| Compound | Space group | Case | Functional | Result |
|---|---|---|---|---|
| L11 PtCu | R-3m | - | MACE-MPA-0 (machine-learned potential) | formation energy per atom -0.17 eV/atom |
| trigonal TlGaS2 | P3m1 | 2D sheet, 2 ML | PBE+D3(BJ) | cleavage energy 0.38 J/m2 |
| Zn3SSeTe | P3m1 | (11-20) surface, 8.2 Å film | DFT-PBE | ionization potential (IP) 5.55 eV |
| trigonal ordered Ga0.5Al0.5N | P3m1 | neutral Al self-interstitial (Al_i), cell size N_atoms = 36 | DFT-PBEsol | greatest distance moved by any host atom 1.151 Å |